Computed values

We ran HSE06 hybrid DFT on Cu2YBiO6 in #146 (remark: doubtful) and found that its calculated band gap is 1.19 eV.
We ran HISS on ScIn3GaN5 in R3m (-0.75% biaxial strain in the (0001) plane) and found that its calculated band gap is 2.19 eV.
When K2NaBi in #194 (-3% biaxial strain parallel to (0001), zero out-of-plane strain) is calculated with DFT-LDA, the calculated band gap is 0.00 eV.
We ran GW (G0W0 from HSE06) on CaZn3Se4 in #6 and found that its calculated band gap is 2.91 eV.
We ran HSEsol on NiSiP in #216 and found that its calculated band gap is 0.00 eV.
We ran HSE06 hybrid DFT on NbRuCu in #107 and found that its calculated band gap is 0.00 eV.
When Ag2TiCl6 in #148 is calculated with HSE06 hybrid DFT, the calculated band gap is 2.72 eV.
When Ti2PtNiGe2 in #160 (+2% uniaxial strain parallel to [0001]) is calculated with HSE06 hybrid DFT, the calculated band gap is 1.04 eV.
We ran DFT (PBEsol) on Pd3InC in #221 and found that its calculated band gap is 0.00 eV.
We ran HSE06 hybrid DFT on CsGaTe2 in C2/c and found that its calculated band gap is 2.23 eV.
When Cu2Hg2Sc2TeS5 in #1 is calculated with HSE06 hybrid DFT, the calculated band gap is 1.52 eV.
We ran evGW0@r2SCAN on PbMg3Zn2Se6 in #8 and found that its calculated band gap is 2.51 eV.
When HgInPSe in #160 is calculated with HSE06 hybrid DFT, the calculated band gap is 0.64 eV.
We ran vdW-DF-cx on MgFe2SiP in #107 and found that its calculated band gap is 0.00 eV.
When Hg3Mg3Se5Te in #156 is calculated with CAM-B3LYP, the calculated band gap is 3.18 eV.
When La3Bi6SbAs2 in #12 (-1% (010) biaxial strain) is calculated with HISS+SOC, the calculated band gap is 0.00 eV.
When Cs2V2Br5Cl in Amm2 is calculated with DFT (PBEsol) (remark: not the ground state), the calculated band gap is 0.18 eV.
When Cs2Ag2Cd2Te3Se in #5 is calculated with DD-RSH-CAM, the calculated band gap is 2.13 eV.
We ran DFT (PBEsol) on SrAg2Zn2 in #139 and found that its calculated band gap is 0.00 eV.
When Mg3Zn5S5Se3 in #156 is calculated with DFT-LDA, the calculated band gap is 1.46 eV.
We ran LDA (VWN) on LiMgInO3 in #44 and found that its calculated band gap is 2.54 eV.
We ran PBE0+SOC on stannite copper cadmium germanium selenide in #121 (-1.2% (001) biaxial strain) and found that its calculated band gap is 1.52 eV. Measurements on unstrained Cu2CdGeSe4 (α, stannite type, I-42m) find a band gap of 1.29 eV.
We ran DFT (PBEsol) on Ba2BO3Cl in #164 and found that its calculated band gap is 3.55 eV.
When InAl3P2As2 in #156 is calculated with WC, the calculated band gap is 1.44 eV.
When PbHg2ZnTe2S2 in Pmm2 is calculated with DFT (PBEsol), the calculated band gap is 0.00 eV.
We ran optB86b-vdW on cubic dicalcium germanide and found that its calculated band gap is 0.53 eV.
We ran HSE06 hybrid DFT on Sr4GeTeI2 in #10 (-1.5% uniaxial strain parallel to [100]) and found that its calculated band gap is 0.74 eV.
When As2S2Se in #166 is calculated with ωB97X, the calculated band gap is 5.87 eV. Experiment gives As2S2Se (amorphous) an optical gap of 2.1 eV.
We ran PBEsol+DMFT on Co7Al in Fm-3m (+1.5% uniaxial strain along [001]) and found that its calculated band gap is 0.00 eV.
When BaSrTiTe2Se2 in #4 is calculated with evGW0@r2SCAN, the calculated band gap is 3.13 eV.
We ran r2SCAN meta-GGA on Y2ScGaN4 in Pmmm (on the lattice of Y2ScInN4) and found that its calculated band gap is 0.72 eV.
When RaMgPH in #156 (+1% biaxial strain parallel to (0001), zero out-of-plane strain) is calculated with HSEsol, the calculated band gap is 2.56 eV.